rev-vdW-DF2 gives the surface reaction HF(ads) → F(ads) + H(ads) on Ni/Si-terminated NiSi(111) a F-H bond length in the transition state (breaking bond) of 1.07 Å, a magnitude of the TS imaginary frequency with the slab atoms held fixed of 317 1/cm, a net atomic Bader charges summed over the adsorbate in the transition state of -0.26 e and a ZPVE correction to the forward barrier height of -0.09 eV.